Computed values

Ti4GaC3 [P63/mmc, #194] by r²SCAN → magnetization M 0.00 μ_B/atom
CaO (100) (Fm-3m) covered by V2C (111) (Pbcn) by r²SCAN+rVV10 (remark: this method failed a lab check: work of separation) → work of interfacial separation 1.91 J/m²
MgI2 (0001) (P-3m1) covered by SrSn2As2 (0001) (R-3m) by r²SCAN+rVV10 → shortest distance across the interface 4.14 angstrom, interface dipole 0.352 eV
InSe/PbI2 van der Waals heterostructure by r²SCAN+rVV10 with HSE06 band edges (remark: this method failed a lab check: barrier for holes) → valence band offset (bottom layer relative to the top layer) -0.346 eV
NaCl (100) (Fm-3m) on top of NdOBr (001) (P4/nmm), fit 2 by r²SCAN+rVV10 with HSE06 band edges (remark: 4f levels left out) → valence band offset (film relative to the substrate) 0.240 eV, conduction band offset (film relative to the substrate) 1.43 eV
WS2 (0001) (P63/mmc) covered by CaTa4O11 (10-12) (P6322) by r²SCAN+rVV10 → work of interfacial separation 0.237 J/m², shortest distance across the interface 2.85 angstrom, interface dipole 0.706 eV
CaO (100) (Fm-3m) covered by ZrRu (110) (Pm-3m) by r²SCAN+rVV10 (remark: this method failed a lab check: work of separation) → work of interfacial separation 1.07 J/m²
P-6m2 ZrTe(10-11) on P63mc AlN(10-10) by r²SCAN+rVV10 (remark: this method failed a lab check: work of separation) → work of interfacial separation 2.45 J/m²